Calculated properties

Compound & Case & Method & Remark & Result \\
\hline
bare ruthenium(0001) & reaction Hf(OtBu)4 → C16H35HfO4* + H* (by C-H scission; Hf(OtBu)4 = tetrakis(tert-butoxo)hafnium) at a full inhibitor layer of 3-hexyne (bound by hexyne → C6H9* + ½ H2; 3.2 per nm²), slab cell with a surface area of 1.57 nm² & r2SCAN+rVV10 & not checked against measurements; the inhibitors move aside, over an unknown barrier & ΔE$_{rxn}$ (separated reactants → adsorbed products) 0.49 eV \\
the reaction Al(CH3)2* + MoF6* → Al(CH3)2F* + MoF5* on Mo(111) & - & r2SCAN+rVV10//rev-vdW-DF2 & this method puts whole depositions too far uphill & ΔE$_{rxn}$ (species adsorbed separately) -3.11 eV \\
OH-terminated amorphous SiO$_2$ (4.1 OH nm⁻²) & reaction O-H* + Ru(tmm)(CO)3 → O-Ru(CO)3(tmm·H)* (Ru(tmm)(CO)3 = tricarbonyl(trimethylenemethane)ruthenium) at a full inhibitor layer of trimethoxy(phenyl)silane (bound by SiPh(OMe)3 + H* → SiC8H11O2* + CH4O; 2.1 per nm²), less one molecule per cell,, slab cell with a surface area of 1.45 nm² & ωB97M-V//r2SCAN+rVV10 & not checked against measurements; one patch of a glass that a learned potential made; the reference layer relaxed to a lower form; the slab has a lower form & ΔE$_{rxn}$ (separated reactants → adsorbed products) -0.78 eV \\